formula & space group & theory & mean electron effective mass [electron masses] \\
\hline
ordered Hf$_{0.5}$Zr$_{0.5}$O$_2$ & P2$_1$2$_1$2 & PBEsol & 1.40 \\